At the LC-ωPBE-D3(BJ)/SMD//B3LYP-D4 level, the aqueous oxidation of the Si-H bond of Si(SiH3)(NH2)(OH)-H (a cluster model of silicon with nitrogen) by HO2⁻ (3 further explicit waters, etchant at 1 mol/L, multistep oxidation) (remark: this method missed its lab check) shows a Gibbs free energy of association of the separated reactants into the reactant complex at 25 °C of -0.2 kJ/mol, a G(TS1) − G(separated reactants) for Si–O formation at 25 °C of 25.0 kJ/mol, a Gibbs free energy of the intermediate (adduct) relative to the separated reactants at 25 °C of 8.3 kJ/mol, a free energy of the second transition state (H–O bond forming, Si–H and O–O bonds breaking, hydrogen transfer) with respect to the isolated reactants at 25 °C of 74.1 kJ/mol and a relative free energy of the product complex (PC) at 25 °C, with the sum of the isolated reactants set to zero of -444.6 kJ/mol.